Relaxed structures from a DFT study of the aqueous oxidation of the Si-Ge bond of SiH2(GeH3)-GeH3 (a cluster model of SiGe) by peracetic acid with HF; 3 further explicit waters, its parts already together

They can include metastable forms and fragments. Learned potentials proposed many of the starting structures.

An intermediate (2 C, 1 F, 2 Ge, 19 H, 6 O and 1 Si atoms, singlet), relaxed in B3LYP-D4 in a continuum of water:
31
pbc="F F F"
Ge -2.623 2.384 2.731
Si -1.073 1.431 1.016
Ge -0.085 -0.156 2.529
O 0.172 0.579 -0.325
O 0.015 1.194 -1.624
C -0.568 0.413 -2.522
C -0.696 1.079 -3.855
O -0.953 -0.732 -2.298
F -1.169 -2.194 -0.34
O 2.769 0.266 -0.288
O 1.16 -3.331 0.506
O 3.05 -2.143 -0.699
H -1.954 3.116 3.94
H -3.593 1.377 3.432
H -3.601 3.467 2.165
H -0.399 2.731 0.753
H -2.175 1.065 0.085
H 1.215 -0.863 2.082
H 0.231 0.561 3.865
H -1.113 -1.262 2.863
H 3.124 0.492 0.586
H -1.756 1.07 -4.148
H -0.316 2.108 -3.837
H -0.135 0.485 -4.593
H -1.025 -1.519 -1.053
H 1.775 0.429 -0.236
H 2.936 -1.072 -0.52
H 0.308 -2.933 0.22
H 2.972 -2.307 -1.655
H 1.238 -3.095 1.445
H 2.269 -2.64 -0.225

An intermediate (2 C, 1 F, 2 Ge, 19 H, 6 O and 1 Si atoms, singlet), relaxed in B3LYP-D4 in a continuum of water:
31
pbc="F F F"
Ge -2.636 2.369 2.734
Si -1.074 1.433 1.019
Ge -0.072 -0.143 2.535
O 0.178 0.593 -0.319
O 0.019 1.204 -1.62
C -0.555 0.418 -2.517
C -0.676 1.078 -3.855
O -0.936 -0.729 -2.291
F -1.176 -2.175 -0.324
O 2.772 0.253 -0.305
O 1.148 -3.325 0.519
O 3.026 -2.156 -0.726
H -1.978 3.105 3.947
H -3.599 1.351 3.429
H -3.623 3.444 2.168
H -0.413 2.74 0.757
H -2.172 1.058 0.088
H 1.228 -0.847 2.085
H 0.247 0.582 3.865
H -1.095 -1.251 2.879
H 3.139 0.474 0.566
H -1.73 1.037 -4.169
H -0.326 2.116 -3.832
H -0.083 0.498 -4.579
H -1.023 -1.506 -1.041
H 1.78 0.427 -0.242
H 2.924 -1.084 -0.543
H 0.296 -2.923 0.237
H 2.923 -2.317 -1.681
H 1.239 -3.076 1.454
H 2.251 -2.646 -0.236
